Bi2Sn2SeTe4 in Cm; PBEsol; mean atomic volume: 32.8 Å³ per atom